Cr on B's site in free-standing monolayer h-BN; rev-vdW-DF2 (remark: such values missed their lab check); donor level (+/0) above Ev -0.14 eV; vacuum-aligned ε(+1/0) -6.11 eV; acceptor level (0/−) above Ev 4.24 eV; vacuum-aligned ε(0/-1) -1.74 eV